Computed values

a shorted metal-ferroelectric-metal structure of Pca2_1 ZrO$_{2}$(111) with Ru(0001) as top and bottom electrodes (6 cation planes thick, hcp Ru strained to fit the film, abrupt single-domain model, polarization counted from cubic fluorite, with 1/2 H added for each outermost cation at its top interface, polarized toward the top interface) was studied in r2SCAN+rVV10 (remark: not checked against measurements), where its zero-field P$_{z}$ of the mid-film structure (cubic fluorite reference) equals 34.6 μC cm⁻², its electric displacement field (D) at the film midplane equals 34.9 μC cm⁻², its out-of-plane strain ε$_{33}$ at the film's midplane (reference: bulk at the same in-plane lattice) equals -0.1 % and its average out-of-plane polar off-centering of cations relative to anions in the bulk equals 0.17 Å.

a shorted capacitor of wurtzite Al0.67Sc0.33N (0001) between Mo(110) electrodes (8 cation planes thick, ordered alloy with zigzag chains of the rarer cation, bcc Mo strained to fit the film, abrupt single-domain model, with W in place of the metal of the electrode's first plane at its top interface, polarized toward the top interface) was studied in r2SCAN+rVV10 (remark: not checked against measurements), where its out-of-plane zero-field polarization of the structure at the film center, relative to the layered hexagonal phase equals 109.3 μC cm⁻², its electric displacement field (D) at the film midplane equals 110.5 μC cm⁻², its out-of-plane strain ε$_{33}$ at the film's midplane (reference: bulk at the same in-plane lattice) equals 0.4 % and its average out-of-plane polar off-centering of cations relative to anions in the bulk equals 0.50 Å.

an orthorhombic (Pca2_1) Hf$_{0.5}$Zr$_{0.5}$O$_{2}$(001) ferroelectric capacitor with Ta-terminated TaN(111) electrodes at zero bias (8 cation planes (ordered alloy), rock-salt TaN under strain to fit the film, abrupt single-domain interfaces, polarization taken relative to cubic fluorite, top interface missing 1/2 O per outermost cation, polarized toward the top interface) was studied in r2SCAN+rVV10 (remark: not checked against measurements; an electrode reconstructed), where its zero-field P$_{z}$ of the mid-film structure (cubic fluorite reference) equals 49.9 μC cm⁻², its electric displacement field (D) at the film midplane equals 48.8 μC cm⁻² and its out-of-plane strain ε$_{33}$ at the film's midplane (reference: bulk at the same in-plane lattice) equals 0.1 %.